single Rh adatom at an A-type step on Rh(111) with Si in every other edge site; transition-state theory on r2SCAN+rVV10 with PBEsol's prefactor (remark: this method missed its lab check on barriers; the adatom is metastable, as it's lower once it enters or rearranges the surface; the slab's magnetism may be an artefact; the added element's arrangement is assumed); jump rate per path over the step edge to the lower terrace at 25 °C 68 s⁻¹; jump rate per path over the step edge to the lower terrace at 100 °C 9500 s⁻¹; jump rate per path over the step edge to the lower terrace at 250 °C 2.7e+06 s⁻¹; jump rate per path over the step edge to the lower terrace at 400 °C 6e+07 s⁻¹
substrate-free TiO2 film (tetragonal rutile, P42/mnm) with (110) orientation and 4 layers of cations, 2×1 slab, coverage of 2 H2O per 38 Å² on each face; r2SCAN+rVV10 (remark: not checked against measurements); vertical distance from cation layer 1 to cation layer 2, counted from the surface and averaged over the upper and lower faces 3.237 Å; vertical distance from cation layer 2 to cation layer 3, counted from the surface and averaged over the upper and lower faces 3.308 Å
gaseous GaH2(SiMe3), name: dihydrido(trimethylsilyl)gallium; ωB97M-V without VV10//ωB97X-D3(BJ) (remark: not checked against measurements); mean static electronic polarizability ⟨α⟩ 15.0 Å3
hcp Ru(0001) / AlAu2-terminated P21/m AuAl(101) junction, lower crystal first, 10:2 ratio of surface cells, max. strain 2.7%, 8° between close-packed directions of adjacent crystals; PBEsol + Landauer transport (remark: the same calculation in r2SCAN missed its lab check on sharp joins of pure metals; an idealized interface; may not be converged); areal resistance 2.24 fΩ m²; mean reflection coefficient for electrons arriving from the bottom Ru layer 82.3 %; R̄ (incident from the upper AuAl) 50.4 %; areal Landauer conductance 0.2968 ×10¹⁵ S/m²
a-SiO2 slab with 4.1 surface OH per nm², reaction O-H* + Ru(EtCp)2 → O-Ru(EtCp)* + EtCpH (Ru(EtCp)2 = bis(ethylcyclopentadienyl)ruthenium) at a full inhibitor layer of (dimethylamino)trimethylsilane (bound by SiMe3(NMe2) + H* → SiC3H9* + C2H7N; 2.8 per nm²), less one molecule per cell,, 1.45 nm² periodic slab, gas held at 10 Pa; transition-state theory on ωB97M-V//r2SCAN+rVV10 (remark: not checked against measurements; one patch of a glass that a learned potential made; the slab has a lower form; with estimated vibrations); log10 of the net rate per site in s⁻¹ at 150 °C, ignoring competing reactions -26.3; log10 of the net rate per site in s⁻¹ at 250 °C, ignoring competing reactions -21.9; log10 of the net rate per site in s⁻¹ at 350 °C, ignoring competing reactions -18.9
pair of bare Mo(110) and, as its reference, amorphous HfO2 with 6.7 OH/nm², initial uptake of tetrakis(dimethylamido)hafnium after the inhibitor pyridine (100 Pa; a full layer wherever it stays), precursor partial pressure 10 Pa; transition-state theory on r2SCAN+rVV10 (no better than guessing on published processes) (remark: this method missed its lab check on sticking probabilities; first steps on ideal surfaces, not a film's selectivity; one patch of a glass that a learned potential made; this approach missed its lab check on selectivity); log10[uptake rate on Mo(110) / uptake rate on HfO2] at 150 °C -26.1; log10[uptake rate on Mo(110) / uptake rate on HfO2] at 250 °C -23.0; log10[uptake rate on Mo(110) / uptake rate on HfO2] at 350 °C -20.9
intact O2 molecule in the interstitial space of amorphous In–Ga–Zn oxide (In/Ga/Zn = 3/2/1), next to a void, where at charge 0 it settles as triplet-state O2, both O atoms lacking metal bonds, Fermi level at the bottom of the conduction band, O2 gas as the reference state; HISS (remark: a learned potential made the glass; not checked against measurements, and a related check on crystals missed; without dispersion; one site in one model; includes a lasting rearrangement of the glass); E_f (q = -2) -0.45 eV
dissociation of adsorbed SiClOH into adsorbed SiOH and Cl on Mo/Si-terminated tetragonal MoSi2(110); harmonic transition-state theory on optB88-vdW//rev-vdW-DF2 (remark: the same calculation in rev-vdW-DF2 missed its lab check on barriers); log10 of the forward rate coefficient in s⁻¹ at 200 °C 12.0; log10 of the forward rate coefficient in s⁻¹ at 300 °C 12.1; log10 of the forward rate coefficient in s⁻¹ at 400 °C 12.1; log10 of the reverse rate constant in s⁻¹ at 300 °C, per site at unit coverages 10.0